Computed values

Formula; System; Theory; Remark; Breaking Ir-Cl bond distance at the TS [Å]; Bader charge on the adsorbate in the transition state (net) [e]; ZPE(TS) − ZPE(reactant state) [eV]
the reaction IrCl(CO)3* → Ir(CO)3* + Cl* on Al/Ir-terminated IrAl(110) precovered with 5.9 CH3 per nm²; 1.02 nm² cell; rev-vdW-DF2; the saddle has no imaginary mode on a rigid slab; 2.61; -1.34; -0.02